DFT results

compound  space group  functional  remark  electron effective mass m* [m0]
CaTeMoO<sub>6</sub>  P-42<sub>1</sub>m  r2SCAN+rVV10  doubtful  1.48
ZnRb<sub>2</sub>AsH  P2<sub>1</sub>/m  DFT-PBEsol  -  0.36
CdAg<sub>2</sub>O<sub>4</sub>  I4<sub>1</sub>/a  DFT-PBEsol  -  2.62
B<sub>4</sub>P<sub>2</sub>AsSb  R3m  DFT-r2SCAN  -  0.31